* Pd2Au2Zn in Fmmm: DFT-HSE06 theoretical band gap 0.0 eV
* MnFe3Ni2 in P4mm, Pt substituting for Ni (next to 6 Fe, 4 Mn and 4 Ni), 25% Pt: BEEF-vdW density of states within about 0.4 eV of the Fermi level 1.051 states/eV per atom, spin polarisation near the Fermi level -44.64 %, net spin moment of the cell 25.23 μB, largest spin moment on one atom 3.238 μB